First-principles data

hybrid DFT (HSE06) run on ZrO2 in the polar orthorhombic Pca2_1 structure with La replacing 6.25% and Si replacing 3.12% of the cations, charge-balanced by vacancies on 1.56% of the O sites, unstressed, disorder represented by a single Zr29La2SiO63 quasirandom cell (remark: not checked against measurements; the polar phase is strongly distorted) finished: calculated bandgap energy (counting any defect levels) = 5.24 eV
HSE06 on r²SCAN+rVV10 geometries run on Hf0.5Zr0.5O2:Co (Pca2₁, 6.25% cation-site substitution, 3.12% of O sites vacant for charge balance), σ = 0, Hf15Zr15Co2O62 SQS (one configuration), homogeneous P reversal through Pbcm, O anions traversing the metal planes finished: calculated bandgap energy (at the transition state) = 3.61 eV
HSE06 on r²SCAN+rVV10 geometries run on wz-GaN with Si and compensating vacancies on 12.5% and 4.17% of the cation lattice sites, respectively, σ = 0, Ga40Si6N48 SQS (one configuration), homogeneous P reversal, wurtzite → h-BN-like → inverted wurtzite finished: calculated bandgap energy (at the transition state) = 2.86 eV
DFT-PBEsol run on antipolar Pbca-HfO2 with 6.25% of the host cations replaced by silicon, film constrained in plane to the (001) net of the polar phase, biaxially strained by +2%, own lowest-energy orientation, alloy modeled by one Hf30Si2O64 SQS (remark: not checked against measurements) finished: calculated bandgap energy (counting any defect levels) = 3.86 eV
HSE06 on r²SCAN+rVV10 geometries run on magnesium and tantalum co-doped AlN, hexagonal BN-like polymorph with planarity enforced, 8.33% and 4.17% of cation sites respectively, unstressed, disorder represented by a single Al42Mg4Ta2N48 quasirandom cell (remark: this method missed its lab check) finished: calculated bandgap energy (counting any defect levels) = 2.92 eV
HSE06 on r²SCAN+rVV10 geometries run on zinc blende GaN with Zn on 4.17% of the cation sites and Nb on 2.08% of the cation sites, stress-free, one quasi-random Ga45Zn2NbN48 cell (remark: this method missed its lab check) finished: calculated bandgap energy (counting any defect levels) = 2.45 eV
HSE06 on r²SCAN+rVV10 geometries run on Al,Ta-codoped polar orthorhombic HfO2 (Pca2₁) with 12.5% Al and 12.5% Ta on the cation sites, unstressed, a single quasi-random Hf24Al4Ta4O64 supercell, uniform P reversal in which polar and spacer layers trade places finished: calculated bandgap energy (at the transition state) = 5.43 eV
HSE06 on r²SCAN+rVV10 geometries run on 6-layer stack of BN in Ab Bc Ca Ab Bc Ca stacking, stacking order: bottom → top, anions: uppercase (remark: not checked against measurements) finished: calculated bandgap energy = 5.17 eV
DFT (LDA) run on tetragonal (P42/nmc) ZrO2 with Al on 6.25% of the cation sites and compensating vacancies on 1.56% of the O sites, clamped to the polar phase's (111) plane at +3% biaxial strain, in its own lowest orientation, one quasi-random Zr30Al2O63 cell (remark: not checked against measurements; the tetragonal cell is distorted, and is tetragonal only on average) finished: calculated bandgap energy (counting any defect levels) = 3.85 eV
HSE06 on r²SCAN+rVV10 geometries run on a 3-layer stack of GaSe in AbbA CaaC AccA stacking, sites lettered from the bottom, anions in capitals (remark: not checked against measurements) finished: calculated bandgap energy = 2.25 eV
DFT-PBEsol run on oxygen-deficient ferroelectric o-phase HfO2 (Pca2_1), uncompensated, O-site vacancy fraction 3.12%, Hf32O62 cell, film with (111) orientation at 0% equibiaxial strain (remark: not checked against measurements) finished: calculated bandgap energy (counting any defect levels) = 1.30 eV
optB88-vdW//rev-vdW-DF2 run on B6O (space group R-3m) (remark: on a k-mesh that can miss the band edges) finished: calculated bandgap energy = 2.27 eV
HSE06 on r²SCAN+rVV10 geometries run on wz-Al0.75Sc0.25N with Si and compensating vacancies on 6.25% and 2.08% of the cation lattice sites, respectively, σ = 0, Al32Sc12Si3N48 SQS (one configuration), homogeneous P reversal, wurtzite → h-BN-like → inverted wurtzite finished: calculated bandgap energy (at the transition state) = 3.23 eV
hybrid DFT (HSE06) run on Sr-Hf co-doped wurtzite AlN with 4.17% Sr and 4.17% Hf on the cation sites, unstressed, disorder represented by a single Al44Sr2Hf2N48 quasirandom cell (remark: this method missed its lab check) finished: calculated bandgap energy (counting any defect levels) = 4.52 eV
r²SCAN+rVV10 run on rock salt AlN with Mg on 25% of the cation sites and Hf on 25% of the cation sites, stress-free, one quasi-random Al24Mg12Hf12N48 cell (remark: the same calculation in HSE06 missed its lab check) finished: calculated bandgap energy (counting any defect levels) = 1.92 eV
hybrid DFT (HSE06) run on HfO2 in the polar orthorhombic Pca2_1 structure with Al replacing 6.25% and Ti replacing 3.12% of the cations, charge-balanced by vacancies on 1.56% of the O sites, unstressed, disorder represented by a single Hf29Al2TiO63 quasirandom cell (remark: not checked against measurements) finished: calculated bandgap energy (counting any defect levels) = 5.11 eV